Relaxed structures from a DFT study of these cases:
- a 2-atom Mn cluster on bare CoSi2(111), ending in a Si-Co-Si trilayer
- a single Mn adatom on bare CoSi2(111), ending in a Si-Co-Si trilayer
- a 3-atom Mn cluster on bare CoSi2(111), ending in a Si-Co-Si trilayer
- a 4-atom Mn cluster on bare CoSi2(111), ending in a Si-Co-Si trilayer
- a 5-atom Mn cluster on bare CoSi2(111), ending in a Si-Co-Si trilayer
- a 6-atom Mn cluster on bare CoSi2(111), ending in a Si-Co-Si trilayer

They can include metastable forms and reference structures, such as a clean host or a free molecule. Learned potentials proposed many of the starting structures, and made any amorphous part.

A slab (Co27Mn6Si54, net moment 7.7 μB), relaxed in r2SCAN+rVV10 with the first 27 atoms held:
87
Lattice="11.2586 0 0 -5.6293 9.7502 0 0 0 26.1" pbc="T T F"
Si 0 0 2
Si 3.753 0 2
Si 7.506 0 2
Si -1.876 3.25 2
Si 1.876 3.25 2
Si 5.629 3.25 2
Si -3.753 6.5 2
Si 0 6.5 2
Si 3.753 6.5 2
Co 0 2.167 2.766
Co 3.753 2.167 2.766
Co 7.506 2.167 2.766
Co -1.876 5.417 2.766
Co 1.876 5.417 2.766
Co 5.629 5.417 2.766
Co -3.753 8.667 2.766
Co 0 8.667 2.766
Co 3.753 8.667 2.766
Si 1.876 1.083 3.532
Si 5.629 1.083 3.532
Si 9.382 1.083 3.532
Si 0 4.333 3.532
Si 3.753 4.333 3.532
Si 7.506 4.333 3.532
Si -1.876 7.584 3.532
Si 1.876 7.584 3.532
Si 5.629 7.584 3.532
Si -0.001 2.162 5.028
Si 3.749 2.17 5.027
Si 7.51 2.17 5.024
Si -1.881 5.421 5.024
Si 1.888 5.425 5.025
Si 5.633 5.407 5.025
Si -3.745 8.671 5.025
Si 0 8.654 5.025
Si 3.741 8.675 5.026
Co 5.626 1.078 5.819
Co 0.006 4.334 5.82
Co 5.628 7.587 5.816
Co 1.878 1.085 5.882
Co 9.377 1.091 5.876
Co 3.758 4.333 5.876
Co 7.511 4.332 5.863
Co -1.879 7.579 5.876
Co 1.876 7.585 5.878
Si -0.004 0.009 6.633
Si 5.633 3.248 6.643
Si 1.885 3.251 6.645
Si 7.503 6.497 6.643
Si 7.505 -0.001 6.663
Si -1.872 3.254 6.653
Si 0.001 6.505 6.663
Si 3.746 6.5 6.659
Si -1.881 9.745 6.653
Si 5.621 1.051 8.017
Si 0.032 4.349 8.014
Si 5.603 7.588 8.007
Si 7.513 4.328 8.14
Si 1.875 1.086 8.159
Si 9.374 1.083 8.157
Si 3.756 4.338 8.158
Si -1.874 7.58 8.156
Si 1.875 7.587 8.163
Co 3.793 0.013 9.028
Co 7.462 0.03 9.022
Co 5.644 3.183 8.967
Co -1.81 3.291 8.993
Co 1.842 3.288 9.022
Co -0.005 6.459 9.02
Co 3.792 6.52 9.019
Co 7.438 6.518 8.976
Co 5.606 9.686 8.99
Si 7.627 2.246 9.614
Si 5.631 5.274 9.617
Si -2.003 5.488 9.617
Si -3.673 8.656 9.641
Si -0.031 2.067 9.669
Si 3.717 2.262 9.669
Si 1.963 5.495 9.662
Si 0.015 8.558 9.66
Si 3.634 8.711 9.666
Mn 5.698 1.109 10.491
Mn -0.048 4.377 10.463
Mn 5.601 7.532 10.459
Mn 0.461 0.235 11.408
Mn 3.109 0.397 11.396
Mn 1.794 2.689 11.416

A slab (Co27Mn6Si54, net moment 4.2 μB), relaxed in r2SCAN+rVV10 with the first 27 atoms held:
87
Lattice="11.2586 0 0 -5.6293 9.7502 0 0 0 26.1" pbc="T T F"
Si 0 0 2
Si 3.753 0 2
Si 7.506 0 2
Si -1.876 3.25 2
Si 1.876 3.25 2
Si 5.629 3.25 2
Si -3.753 6.5 2
Si 0 6.5 2
Si 3.753 6.5 2
Co 0 2.167 2.766
Co 3.753 2.167 2.766
Co 7.506 2.167 2.766
Co -1.876 5.417 2.766
Co 1.876 5.417 2.766
Co 5.629 5.417 2.766
Co -3.753 8.667 2.766
Co 0 8.667 2.766
Co 3.753 8.667 2.766
Si 1.876 1.083 3.532
Si 5.629 1.083 3.532
Si 9.382 1.083 3.532
Si 0 4.333 3.532
Si 3.753 4.333 3.532
Si 7.506 4.333 3.532
Si -1.876 7.584 3.532
Si 1.876 7.584 3.532
Si 5.629 7.584 3.532
Si -0.01 2.174 5.026
Si 3.759 2.162 5.029
Si 7.507 2.173 5.019
Si -1.878 5.402 5.031
Si 1.868 5.419 5.022
Si 5.637 5.407 5.02
Si -3.749 8.663 5.029
Si 0.004 8.668 5.027
Si 3.752 8.666 5.023
Co 9.372 1.081 5.846
Co 3.751 4.339 5.835
Co -1.873 7.573 5.846
Co 1.864 1.088 5.851
Co 5.65 1.085 5.864
Co 0.008 4.331 5.873
Co 7.496 4.326 5.868
Co 1.878 7.587 5.868
Co 5.632 7.572 5.855
Si 0.004 0.003 6.633
Si 3.755 0 6.584
Si 3.749 6.496 6.649
Si 7.502 0.001 6.689
Si 1.877 3.245 6.657
Si 5.625 3.245 6.66
Si -1.876 3.257 6.662
Si -3.738 6.491 6.652
Si -0.006 6.495 6.669
Si 3.745 4.369 8.039
Si 1.841 1.083 8.131
Si 5.659 1.085 8.145
Si 9.386 1.075 8.058
Si 7.504 4.329 8.145
Si -1.87 7.551 8.122
Si 1.901 7.574 8.085
Si 5.596 7.577 8.062
Si 0.001 4.332 8.153
Co -1.879 9.744 8.857
Co 9.381 3.228 9.001
Co 1.913 3.252 9.001
Co 5.584 3.262 9.001
Co -3.756 6.505 8.986
Co 0.009 6.512 9.015
Co 5.587 9.738 8.997
Co 3.749 6.478 9.073
Co 1.911 9.743 9.091
Si -1.877 5.408 9.527
Si 3.75 2.02 9.613
Si 7.402 2.235 9.63
Si -0.122 8.734 9.626
Si 0.087 2.234 9.659
Si -3.61 8.715 9.659
Si 1.731 5.325 9.803
Si 5.795 5.314 9.84
Si 3.766 8.646 9.822
Mn 9.368 1.212 10.535
Mn 3.75 4.234 10.47
Mn 5.779 7.585 10.451
Mn 1.74 7.594 10.554
Mn 0.333 0.135 11.479
Mn 3.865 6.501 11.644

A slab (Co27Mn6Si54, net moment 2.9 μB), relaxed in r2SCAN+rVV10 with the first 27 atoms held:
87
Lattice="11.2586 0 0 -5.6293 9.7502 0 0 0 26.1" pbc="T T F"
Si 0 0 2
Si 3.753 0 2
Si 7.506 0 2
Si -1.876 3.25 2
Si 1.876 3.25 2
Si 5.629 3.25 2
Si -3.753 6.5 2
Si 0 6.5 2
Si 3.753 6.5 2
Co 0 2.167 2.766
Co 3.753 2.167 2.766
Co 7.506 2.167 2.766
Co -1.876 5.417 2.766
Co 1.876 5.417 2.766
Co 5.629 5.417 2.766
Co -3.753 8.667 2.766
Co 0 8.667 2.766
Co 3.753 8.667 2.766
Si 1.876 1.083 3.532
Si 5.629 1.083 3.532
Si 9.382 1.083 3.532
Si 0 4.333 3.532
Si 3.753 4.333 3.532
Si 7.506 4.333 3.532
Si -1.876 7.584 3.532
Si 1.876 7.584 3.532
Si 5.629 7.584 3.532
Si -0.004 2.174 5.026
Si 3.759 2.174 5.026
Si 7.507 2.169 5.029
Si -1.873 5.404 5.024
Si 1.877 5.413 5.033
Si 5.627 5.404 5.024
Si -3.752 8.663 5.03
Si 0.007 8.659 5.028
Si 3.747 8.659 5.028
Co 1.877 1.093 5.838
Co 5.629 1.078 5.841
Co 9.384 1.078 5.841
Co -1.873 7.571 5.849
Co 5.628 7.571 5.849
Co -0.004 4.329 5.865
Co 3.758 4.33 5.865
Co 7.506 4.34 5.852
Co 1.877 7.585 5.875
Si 3.761 0.003 6.619
Si 7.506 0.006 6.643
Si 11.252 0.003 6.619
Si 5.637 3.245 6.643
Si 9.375 3.245 6.643
Si 1.877 3.262 6.66
Si 0.01 6.49 6.664
Si 3.744 6.49 6.664
Si 7.506 6.483 6.664
Si 1.878 1.088 8.066
Si 5.609 1.067 8.118
Si 9.404 1.067 8.119
Si 7.507 4.348 8.137
Si -1.871 7.57 8.068
Si 5.626 7.57 8.068
Si 0.012 4.341 8.15
Si 3.743 4.341 8.15
Si 1.877 7.556 8.16
Co 7.506 0.019 8.949
Co 5.642 3.229 8.942
Co 9.371 3.229 8.942
Co 1.877 3.219 8.99
Co -3.752 6.499 9.031
Co -0.03 6.509 9.008
Co 3.784 6.509 9.008
Co -5.61 9.736 8.96
Co -1.893 9.736 8.96
Si 7.507 2.171 9.517
Si -3.752 8.655 9.516
Si -0.061 2.245 9.65
Si 3.816 2.245 9.649
Si 1.877 5.408 9.554
Si 0.102 8.687 9.643
Si 3.652 8.687 9.643
Si -1.876 5.304 9.654
Si 5.63 5.304 9.654
Mn -1.827 7.559 10.614
Mn 5.581 7.559 10.616
Mn 1.877 1.119 10.654
Mn 4.289 0.323 11.4
Mn 10.724 0.322 11.401
Mn -3.752 8.738 12.142

A slab (Co27Mn6Si54, net moment 6.8 μB), relaxed in RPBE with the first 27 atoms held:
87
Lattice="11.2586 0 0 -5.6293 9.7502 0 0 0 26.1" pbc="T T F"
Si 0 0 2
Si 3.753 0 2
Si 7.506 0 2
Si -1.876 3.25 2
Si 1.876 3.25 2
Si 5.629 3.25 2
Si -3.753 6.5 2
Si 0 6.5 2
Si 3.753 6.5 2
Co 0 2.167 2.766
Co 3.753 2.167 2.766
Co 7.506 2.167 2.766
Co -1.876 5.417 2.766
Co 1.876 5.417 2.766
Co 5.629 5.417 2.766
Co -3.753 8.667 2.766
Co 0 8.667 2.766
Co 3.753 8.667 2.766
Si 1.876 1.083 3.532
Si 5.629 1.083 3.532
Si 9.382 1.083 3.532
Si 0 4.333 3.532
Si 3.753 4.333 3.532
Si 7.506 4.333 3.532
Si -1.876 7.584 3.532
Si 1.876 7.584 3.532
Si 5.629 7.584 3.532
Si -0.002 2.159 5.061
Si 3.747 2.171 5.06
Si 7.51 2.17 5.056
Si -1.883 5.42 5.057
Si 1.889 5.424 5.057
Si 5.635 5.402 5.058
Si -3.745 8.67 5.059
Si -0.003 8.653 5.057
Si 3.741 8.675 5.058
Co 5.625 1.079 5.887
Co 9.376 1.09 5.946
Co 0.005 4.335 5.889
Co 3.758 4.333 5.949
Co 7.513 4.328 5.942
Co -1.881 7.579 5.949
Co 1.876 7.586 5.947
Co 5.628 7.581 5.882
Co 1.877 1.084 5.955
Si 11.253 0.003 6.746
Si 7.506 -0.001 6.77
Si 5.633 3.248 6.76
Si -1.871 3.251 6.77
Si 1.885 3.251 6.758
Si 0 6.509 6.77
Si 3.744 6.498 6.768
Si 7.505 6.494 6.759
Si -1.883 9.745 6.768
Si 5.625 1.057 8.137
Si 0.025 4.353 8.134
Si 5.604 7.574 8.124
Si 1.871 1.085 8.28
Si 9.378 1.073 8.271
Si 3.746 4.339 8.279
Si 7.515 4.324 8.27
Si -1.872 7.591 8.277
Si 1.873 7.589 8.278
Co 5.63 3.191 9.128
Co 7.452 6.52 9.133
Co 5.615 9.671 9.135
Co 3.795 0.035 9.178
Co 7.469 0.025 9.167
Co -1.806 3.272 9.153
Co 1.825 3.283 9.173
Co -0.003 6.471 9.166
Co 3.778 6.521 9.167
Si 7.623 2.245 9.836
Si 5.628 5.282 9.848
Si -1.994 5.486 9.848
Si -0.032 2.029 9.91
Si 3.696 2.283 9.914
Si 1.963 5.498 9.889
Si 0.014 8.559 9.883
Si -3.642 8.664 9.879
Si 3.631 8.716 9.899
Mn 5.678 1.105 10.638
Mn -0.029 4.351 10.6
Mn 5.612 7.559 10.599
Mn 0.5 0.194 11.586
Mn 3.065 0.469 11.608
Mn 1.72 2.675 11.607

A slab (Co27Mn6Si54, net moment 4.5 μB), relaxed in RPBE with the first 27 atoms held:
87
Lattice="11.2586 0 0 -5.6293 9.7502 0 0 0 26.1" pbc="T T F"
Si 0 0 2
Si 3.753 0 2
Si 7.506 0 2
Si -1.876 3.25 2
Si 1.876 3.25 2
Si 5.629 3.25 2
Si -3.753 6.5 2
Si 0 6.5 2
Si 3.753 6.5 2
Co 0 2.167 2.766
Co 3.753 2.167 2.766
Co 7.506 2.167 2.766
Co -1.876 5.417 2.766
Co 1.876 5.417 2.766
Co 5.629 5.417 2.766
Co -3.753 8.667 2.766
Co 0 8.667 2.766
Co 3.753 8.667 2.766
Si 1.876 1.083 3.532
Si 5.629 1.083 3.532
Si 9.382 1.083 3.532
Si 0 4.333 3.532
Si 3.753 4.333 3.532
Si 7.506 4.333 3.532
Si -1.876 7.584 3.532
Si 1.876 7.584 3.532
Si 5.629 7.584 3.532
Si -0.006 2.175 5.057
Si 3.758 2.175 5.057
Si 7.506 2.171 5.059
Si -1.874 5.401 5.056
Si 1.876 5.414 5.065
Si 5.627 5.401 5.056
Si -3.753 8.665 5.066
Si 0.004 8.663 5.06
Si 3.749 8.663 5.06
Co 1.876 1.095 5.913
Co 5.629 1.082 5.911
Co 9.382 1.082 5.911
Co -0.005 4.328 5.94
Co 3.758 4.328 5.94
Co 7.506 4.335 5.929
Co -1.876 7.569 5.921
Co 1.876 7.592 5.941
Co 5.629 7.569 5.921
Si 3.763 0.004 6.729
Si 11.248 0.004 6.729
Si 7.506 0.013 6.759
Si 5.636 3.244 6.771
Si 9.375 3.244 6.771
Si 1.876 3.264 6.781
Si 0.014 6.491 6.773
Si 3.739 6.491 6.773
Si 7.506 6.479 6.777
Si 1.876 1.088 8.187
Si 5.61 1.074 8.236
Si 9.401 1.074 8.236
Si -1.868 7.564 8.182
Si 5.62 7.564 8.182
Si 0.013 4.343 8.272
Si 3.74 4.343 8.272
Si 7.506 4.351 8.264
Si 1.876 7.561 8.268
Co 7.505 0.02 9.105
Co 5.629 3.238 9.121
Co 9.382 3.238 9.121
Co -1.882 9.737 9.104
Co 5.635 9.737 9.104
Co 1.876 3.211 9.165
Co -0.021 6.514 9.16
Co 3.773 6.514 9.16
Co 7.506 6.491 9.189
Si 7.506 2.179 9.715
Si 1.876 5.409 9.734
Si -3.753 8.657 9.706
Si -0.055 2.248 9.915
Si 3.808 2.248 9.915
Si -1.863 5.309 9.909
Si 5.616 5.309 9.909
Si 0.123 8.689 9.897
Si 3.629 8.689 9.897
Mn -1.828 7.586 10.714
Mn 5.58 7.586 10.715
Mn 1.876 1.057 10.775
Mn 4.215 0.273 11.583
Mn 10.797 0.273 11.583
Mn -3.753 8.67 12.258
